First-principles data

Within the RPA on formation and cohesion (on r2SCAN's orbitals), Mn2FeSi (F-43m) is found to have a cohesive energy by the RPA of 3.64 eV per atom.
Sc2TiO5 (Cmcm) was studied in the RPA on formation and cohesion (on r2SCAN's orbitals), where its cohesive energy by the RPA equals 6.70 eV per atom.
Within the RPA on formation and cohesion (on r2SCAN's orbitals), Ba2CaWO6 (barium calcium tungsten oxide) (#87) is found to have a cohesive energy by the RPA of 5.87 eV per atom and a formation energy by the RPA of -3.04 eV per atom.
the Ti-Nb-Al compound TiNb12Al3 (#47) was studied in the RPA on formation and cohesion (on r2SCAN's orbitals), where its cohesive energy by the RPA equals 6.27 eV per atom.
Within the RPA on formation and cohesion (on r2SCAN's orbitals), the Rh-Pd compound Rh8Pd (#139) is found to have a cohesive energy by the RPA of 5.39 eV per atom and a formation energy by the RPA of 0.028 eV per atom.
Within the RPA on formation and cohesion (on r2SCAN's orbitals), the radium germanide RaGe (#63) is found to have a cohesive energy by the RPA of 3.12 eV per atom and a formation energy by the RPA of -0.497 eV per atom.
Bi6MoO12 (R-3) was studied in the RPA on formation and cohesion (on r2SCAN's orbitals), where its cohesive energy by the RPA equals 4.13 eV per atom and its formation energy by the RPA equals -1.45 eV per atom.
L21 Ru2FeSi was studied in the RPA on formation and cohesion (on r2SCAN's orbitals), where its cohesive energy by the RPA equals 5.85 eV per atom and its formation energy by the RPA equals -0.395 eV per atom.
Heusler Co2FeGe was studied in the RPA on formation and cohesion (on r2SCAN's orbitals), where its cohesive energy by the RPA equals 4.28 eV per atom.
Li6PdZn2 (R-3m) was studied in the RPA on formation and cohesion (on r2SCAN's orbitals), where its cohesive energy by the RPA equals 1.79 eV per atom and its formation energy by the RPA equals -0.19 eV per atom.
Li2HgSiO4 (#121) was studied in the RPA on formation and cohesion (on r2SCAN's orbitals), where its cohesive energy by the RPA equals 4.36 eV per atom and its formation energy by the RPA equals -2.17 eV per atom.
geikielite (magnesium metatitanate) was studied in the RPA on formation and cohesion (on r2SCAN's orbitals), where its cohesive energy by the RPA equals 5.86 eV per atom.
Within the RPA on formation and cohesion (on r2SCAN's orbitals), ScZn3 (P63/mmc) is found to have a cohesive energy by the RPA of 2.11 eV per atom and a formation energy by the RPA of -0.294 eV per atom.
Sr2Ca2P2O (I4/mmm) was studied in the RPA on formation and cohesion (on r2SCAN's orbitals), where its cohesive energy by the RPA equals 4.08 eV per atom and its formation energy by the RPA equals -1.89 eV per atom.
Within the RPA on formation and cohesion (on r2SCAN's orbitals), Cu3AsO4 (I-42m) is found to have a cohesive energy by the RPA of 3.63 eV per atom.
Within the RPA on formation and cohesion (on r2SCAN's orbitals), the scandium zinc sulfide Sc4ZnS2 (#63) is found to have a cohesive energy by the RPA of 4.46 eV per atom and a formation energy by the RPA of -1.27 eV per atom.
SiSeS (#14) was studied in the RPA on formation and cohesion (on r2SCAN's orbitals), where its cohesive energy by the RPA equals 3.83 eV per atom and its formation energy by the RPA equals -0.64 eV per atom.
Within the RPA on formation and cohesion (on r2SCAN's orbitals), rock salt barium sulphide (#225) is found to have a cohesive energy by the RPA of 4.70 eV per atom and a formation energy by the RPA of -2.44 eV per atom. Experiment gives BaS (Fm-3m) a cohesive energy of 918 kJ/mol (heats of formation) and a formation enthalpy of -460.2 kJ/mol (298.15 K).
the hafnium zirconium oxide Hf2ZrO (#9) was studied in the RPA on formation and cohesion (on r2SCAN's orbitals), where its cohesive energy by the RPA equals 6.71 eV per atom.
Within the RPA on formation and cohesion (on r2SCAN's orbitals), hydrated lime-II is found to have a cohesive energy by the RPA of 4.22 eV per atom and a formation energy by the RPA of -1.99 eV per atom. Experiment gives Ca(OH)2 (P-3m1) a cohesive energy of 2097.9 kJ/mol (298 K, enthalpy of atomisation at 298.15 K). Experiment gives Ca(OH)2 (portlandite, P-3m1) a formation enthalpy of -985.2 kJ/mol (298.15 K).
Within the RPA on formation and cohesion (on r2SCAN's orbitals), ordered CuGa0.5Al0.5Se2 (#82) is found to have a cohesive energy by the RPA of 3.48 eV per atom and a formation energy by the RPA of -0.738 eV per atom.
SbSiTe3 (#148) was studied in the RPA on formation and cohesion (on r2SCAN's orbitals), where its cohesive energy by the RPA equals 2.90 eV per atom and its formation energy by the RPA equals -0.13 eV per atom.
Within the RPA on formation and cohesion (on r2SCAN's orbitals), delafossite copper(I) aluminate (#166) is found to have a cohesive energy by the RPA of 5.22 eV per atom and a formation energy by the RPA of -2.37 eV per atom.
Within the RPA on formation and cohesion (on r2SCAN's orbitals), the palladium copper telluride Pd6CuTe (#12) is found to have a cohesive energy by the RPA of 3.55 eV per atom and a formation energy by the RPA of -0.19 eV per atom.
Mg2Al2Se4S (P-3m1) was studied in the RPA on formation and cohesion (on r2SCAN's orbitals), where its cohesive energy by the RPA equals 3.70 eV per atom and its formation energy by the RPA equals -1.32 eV per atom.
Cu2SiS3 (#36) was studied in the RPA on formation and cohesion (on r2SCAN's orbitals), where its cohesive energy by the RPA equals 3.77 eV per atom and its formation energy by the RPA equals -0.58 eV per atom.
Within the RPA on formation and cohesion (on r2SCAN's orbitals), BaHgS2 (Pmc21) is found to have a cohesive energy by the RPA of 3.31 eV per atom and a formation energy by the RPA of -1.393 eV per atom.
the calcium ruthenium boride Ca2Ru3B5 (#5) was studied in the RPA on formation and cohesion (on r2SCAN's orbitals), where its cohesive energy by the RPA equals 5.43 eV per atom and its formation energy by the RPA equals -0.35 eV per atom.
Within the RPA on formation and cohesion (on r2SCAN's orbitals), C14 TiZn2 (P63/mmc) is found to have a cohesive energy by the RPA of 2.42 eV per atom.
spinel ZnIn2O4 (Fd-3m) was studied in the RPA on formation and cohesion (on r2SCAN's orbitals), where its cohesive energy by the RPA equals 4.07 eV per atom.
BaCa2P2 (P-3m1) was studied in the RPA on formation and cohesion (on r2SCAN's orbitals), where its cohesive energy by the RPA equals 3.62 eV per atom and its formation energy by the RPA equals -1.30 eV per atom.
Within the RPA on formation and cohesion (on r2SCAN's orbitals), the Ta-Nb-Re compound Ta2NbRe (#225) is found to have a cohesive energy by the RPA of 8.01 eV per atom and a formation energy by the RPA of -0.264 eV per atom.